DFT results

| Formula | Space group | System | Theory | ¹¹B quadrupolar coupling constant CQ [MHz] | ηQ | net spin within the atom's Voronoi cell [electrons] | Ns↑ − Ns↓ in the atom's PAW sphere [electrons] | p contribution to the site's PAW-sphere spin magnetisation [electrons] |
|---|---|---|---|---|---|---|---|---|
| BN | F-43m | Si on B's site next to a vacancy of N, charge +1, spin 1/2, about Cs symmetry, nucleus: B with 4 N at 1.56 to 1.57 Å, 2.49 Å from the atom with the most spin, mean of 2 alike | DFT-HSE06 | 0.24 | 0.35 | 0.010 | 0.002 | 0.006 |